{"compound": "UNpFeIr", "space_group": "F-43m", "method": "DFT-r2SCAN", "real part of the dielectric function at 633 nm": 7.5, "imaginary part of the dielectric function at 633 nm": 44}
{"compound": "C12H17NO4", "space_group": "P-1", "method": "r²SCAN+rVV10", "closest H–O contact distance [Å]": 0.97, "closest H–N contact distance [Å]": 1.02, "closest C–H contact distance [Å]": 1.09, "closest C–N contact distance [Å]": 1.30, "closest C–O contact distance [Å]": 1.30, "nearest-neighbour spacing d(C–C) [Å]": 1.38}
{"compound": "AuAg₂RhBa₆", "space_group": "P2₁/c", "method": "DFT-r2SCAN", "computed band gap [eV]": 0.00}
{"compound": "LiCu₂BP₂O₁₀H₂", "space_group": "P2₁2₁2₁", "method": "r²SCAN shifted to the HSE06 gap", "index of refraction for a-polarized light (589 nm)": 1.66, "b-axis refractive index at 589 nm": 1.68, "index of refraction along c at a wavelength of 589 nm": 1.65}